DFT results

InGaZnO4 with an amorphous structure, Zn atom (bonded to 5 O; 3.39 Å from the defect) at an O vacancy (charge +2; the missing O was bonded to 2 Ga and 1 Zn; nearest metals Ga at 2.3 Å, Zn at 2.6 Å, Ga at 3.0 Å, Ga at 3.4 Å and Zn at 3.4 Å) / r²SCAN (remark: not checked against measurements; a learned potential made the glass; without the cell's charged background, about 0.2 eV higher per unit of positive charge; with the core hole its sign may differ) / Zn 1s binding energy shift in the initial-state approximation, relative to the Zn mean in the pristine film: -0.20 eV / initial-state Zn 1s core-level binding energy shift relative to the same atom in the defect-free structure: -0.21 eV